Computed values

AuCu3-type In3Yb by PBEsol => average DOS within approximately ±0.2 eV of the Fermi level 0.557 states/eV per atom, average Fermi velocity 5.931 10⁵ m/s
Ba5P4 (Cmce, No. 64), Si incorporated on the P sublattice (next to 1 P), sublattice concentration 1/16 by r2SCAN => total magnetization of the cell 1 Bohr magnetons, largest on-site spin moment 0.186 Bohr magnetons
Ag3HfS4 (P-43m, No. 215), Zr incorporated on the Hf sublattice, sublattice concentration 1/4 by r2SCAN+SOC => average DOS within approximately ±0.4 eV of the Fermi level 0.687 states/eV per atom
LaCr4Cu3O12 (Im-3), Cl substituting for O, 1 in 24 by r2SCAN (remark: doubtful) => average DOS within approximately ±0.4 eV of the Fermi level 0.306 states/eV per atom, near-E_F spin polarization 78.68 %, total magnetization of the cell 13 Bohr magnetons, largest on-site spin moment 2.115 Bohr magnetons
Cu (Fm-3m), Rh substituting for Cu, 1 in 27 by LDA (remark: doubtful) => average DOS within approximately ±0.4 eV of the Fermi level 0.297 states/eV per atom
Nb3ZrC3 (11-20) (R3m, No. 160), t_film = 4.7 Å by r2SCAN => mean NN distance 2.088 Å, vertical distance between the film's topmost and bottommost nuclei 3.427 Å, closest atom–atom distance 1.996 Å
TiTaNi2Al4 (Pmm2) by PBEsol => average DOS within approximately ±0.4 eV of the Fermi level 0.718 states/eV per atom, isotropic shear modulus μ (Hill approximation) 49.88 GPa, E_Hill 134.4 GPa, ν (Hill average) 0.347, longitudinal sound velocity v_l (polycrystalline) 5.661 km/s, polycrystalline transverse sound velocity 2.739 km/s
MgZrRh (P4/nmm) by PBEsol => volume per atom 17.9 Å³/atom
InScSe2 (11-20) (R3m, No. 160), t_film = 5.7 Å by r2SCAN+SOC => ionization potential (IP) 4.97 eV
ilmenite NbLiO3, S incorporated on the O sublattice, sublattice concentration 1/24 by HSE06 (remark: doubtful: the cell isn't fully relaxed) => substitution energy E_sub 3.47 eV
Y2La9Ca (P4/mmm, No. 123), neutral missing Y atom, 24-atom host supercell, chemical potentials taken from the elemental phases by r2SCAN => E_form 1.24 eV
SC16 GaAs (Pa-3, No. 205), Fe incorporated on the Ga sublattice, sublattice concentration 1/16 by PET-OMat-S (machine-learned potential) => substitution energy E_sub 1.44 eV
FeTi6Ge2 (P-62m, No. 189), neutral missing Ti atom (13-fold site), 27-site supercell by PBEsol => average DOS within approximately ±0.4 eV of the Fermi level 1.087 states/eV per atom
NiPdHf3Si3 (Amm2, No. 38), neutral Pd-on-Hf antisite defect (next to 6 Hf, 4 Pd and 5 Si), 48-atom host supercell, chemical potentials taken from the elemental phases by r2SCAN+SOC (remark: doubtful: it includes the strain energy of another functional's geometry) => E_form 1.53 eV
Ti2SiMoC4 (P3m1, No. 156) by r2SCAN => unit cell dimension a 3.229 Å, lattice constant c 21.82 Å
Ti2TaSi6 (C222), neutral Si vacancy (10-fold site), 36-atom cell by r2SCAN => average displacement of first-nearest-neighbor atoms away from the defect site 0.004 Å, largest atomic shift in the host crystal 0.108 Å